Simulation summary

Calculations on MnRhP (space group P-62m) with DFT-r2SCAN yield an average volume per atom of 13 Å^3/atom.
With PBE+D3, we obtain for (H2SO4)2(N3S4)(HSO4) (space group P1) an average volume per atom of 14 Å^3/atom.